Simulation summary

According to DFT (r2SCAN), ZnNb6Te8 (P-3) has an absorption of a small sphere in water (400 to 700 nm) of 10 μm²/μm³ and an absorption of a small sphere in water (700 to 1350 nm) of 3.0 μm²/μm³.
According to DFT (r2SCAN), Pd5SiBi (P4/mmm) has an absorption of a small sphere in water (400 to 700 nm) of 16 μm²/μm³ and an absorption of a small sphere in water (700 to 1350 nm) of 4.5 μm²/μm³.
At the DFT (r2SCAN) level, Ga2ZnPdSc4 (R-3m) shows an absorption of a small sphere in water (400 to 700 nm) of 16 μm²/μm³ and an absorption of a small sphere in water (700 to 1350 nm) of 7.1 μm²/μm³.
According to DFT (r2SCAN), CaBi2F11 (Ibam) has an absorption of a small sphere in water (400 to 700 nm) of 3.1 μm²/μm³ and an absorption of a small sphere in water (700 to 1350 nm) of 11 μm²/μm³.
At the DFT (r2SCAN) level, Ru2LaGeN (Cmcm) shows an absorption of a small sphere in water (400 to 700 nm) of 13 μm²/μm³ and an absorption of a small sphere in water (700 to 1350 nm) of 5.3 μm²/μm³.
At the r²SCAN+rVV10 level, Tl2HgS (R3m) shows an absorption of a small sphere in water (400 to 700 nm) of 8.9 μm²/μm³ and an absorption of a small sphere in water (700 to 1350 nm) of 0.70 μm²/μm³.
At the DFT (r2SCAN) level, AuPtMg2 (P4/mmm) shows an absorption of a small sphere in water (400 to 700 nm) of 14 μm²/μm³ and an absorption of a small sphere in water (700 to 1350 nm) of 2.7 μm²/μm³.
According to DFT (r2SCAN), Pt2Mo (I4/mmm) has an absorption of a small sphere in water (400 to 700 nm) of 11 μm²/μm³ and an absorption of a small sphere in water (700 to 1350 nm) of 2.7 μm²/μm³.
According to DFT (r2SCAN), LaRuIn (C2/m) has an absorption of a small sphere in water (400 to 700 nm) of 14 μm²/μm³ and an absorption of a small sphere in water (700 to 1350 nm) of 4.1 μm²/μm³.
At the r²SCAN+rVV10 level, SnHgSe (Cmme) shows an absorption of a small sphere in water (400 to 700 nm) of 8.8 μm²/μm³ and an absorption of a small sphere in water (700 to 1350 nm) of 3.7 μm²/μm³.
At the DFT (r2SCAN) level, GaZrHf (Fmmm) shows an absorption of a small sphere in water (400 to 700 nm) of 17 μm²/μm³ and an absorption of a small sphere in water (700 to 1350 nm) of 7.0 μm²/μm³.
At the DFT (r2SCAN) level, GaNi3V2 (Cmmm) shows an absorption of a small sphere in water (400 to 700 nm) of 10 μm²/μm³ and an absorption of a small sphere in water (700 to 1350 nm) of 4.5 μm²/μm³.
According to DFT (r2SCAN), PdLaSrGe2 (C2/m) has an absorption of a small sphere in water (400 to 700 nm) of 17 μm²/μm³ and an absorption of a small sphere in water (700 to 1350 nm) of 6.1 μm²/μm³.
According to DFT (r2SCAN), Al3Sr2 (Fdd2) has an absorption of a small sphere in water (400 to 700 nm) of 20 μm²/μm³ and an absorption of a small sphere in water (700 to 1350 nm) of 4.8 μm²/μm³.
At the DFT (r2SCAN) level, LaSr3B24 (Cmmm) shows an absorption of a small sphere in water (400 to 700 nm) of 4.9 μm²/μm³ and an absorption of a small sphere in water (700 to 1350 nm) of 12 μm²/μm³.
At the DFT (r2SCAN) level, In7AuSr2 (P-4m2) shows an absorption of a small sphere in water (400 to 700 nm) of 12 μm²/μm³ and an absorption of a small sphere in water (700 to 1350 nm) of 4.8 μm²/μm³.